According to r2SCAN on r2SCAN+rVV10 geometries, a C atom (in C8H12Pt; bonded to H and 2 C, and to Si of the surface) of reacted Pt(MeCp)Me3 (split into C9H15Pt (on N and Si) and H (on N)) on beta-Si3N4 (0001) (clean surface) (coverage 0.67 per nm²) (remark: the surface is metastable, as it has a lower form; other products may be lower) has a C Bader charge (ground state) of -0.62 e, a Bader charge on C in the core-hole state, including the charge of the hole of -1.32 e and an adsorbate's uptake of Bader electrons in response to core ionisation (overstates the charge transfer) of 0.33.